Computed values

Q: What does r2SCAN, for the best-conducting or the mean polarisation give for Tl2Mn2O7 (Fd-3m)?
A: The photon energy at which the imaginary part of the interband dielectric function reaches 1 (highest-conductivity polarization or polarization average) is 2.07 eV.

Q: What does MPB, on r2SCAN with the gap of HSE06 give for CdGeO3 ilmenite?
A: The minimum wavelength for anomalous GVD in a waveguide is 652 nm.